First-principles data

clean (100) surface of TiN, reaction [C4H7O]* + Mo(CO)6 → [C4H7O]Mo(CO)5* + CO at a full inhibitor layer of butanal (bound by butanal → C4H7O* + ½ H2; 5.6 per nm²), surface cell area 1.78 nm² by r2SCAN+rVV10 (remark: not checked against measurements; an unconfirmed saddle) -> TS energy relative to separated reactants 2.04 eV, surface reaction barrier starting from the adsorbed state 2.59 eV
Cu(100), with half a layer of Cl in fourfold hollows (c(2×2)), reaction MoO2Cl2 → MoO2Cl2 (which only trades Cl with the surface, and is left with no bond to it), 1.01 nm² cell by RPBE//r2SCAN+rVV10 (remark: not checked against measurements; a product has no bond to the surface, and might desorb) -> reaction energy from the separated reactants to the adsorbed products 0.30 eV